Computed values

With PBE, we obtain for Tm2PdPt5B2 in P4mm a compression modulus of 175 GPa.

Calculations on TiPdAl in P6₃/mmc with r2SCAN yield a magnetic moment per atom of 0.00 Bohr magnetons per atom.

Calculations on YNi₂Sn₂ in I4/mmm with r2SCAN yield a volume per atom of 19.5 A^3/atom.

With r2SCAN, we obtain for K₇Au₂O₃I₃ in Amm2 a volume per atom of 27.6 A^3/atom.

Calculations on Cs13Bi3F4 in Im-3m with r2SCAN yield a ρ_calc of 4.63 g/cm³, a cohesive energy of 2.34 eV/atom and a density of states at the Fermi level of 0.137 per eV per atom.

With r2SCAN+U, we obtain for NiSb₂O₆ in P4₂/mnm a magnetic moment per atom of 0.00 Bohr magnetons per atom.

Calculations on Sr₃SnSe₄ in P4/mmm with r2SCAN+rVV10 yield a magnetic moment per atom of 0.00 Bohr magnetons per atom.

With r2SCAN+rVV10, we obtain for LaI₃ in R-3 a formation energy per atom of -1.70 eV/atom. When LaI3 (Cmcm) is measured, the formation enthalpy is -664 kJ/mol (298 K).